First-principles data

Q: What does GFN1-xTB (tight binding) give for ordered Sn0.5Si2.5N4 (space group I-4, No. 82)?
A: The volume is 11 Å3/atom.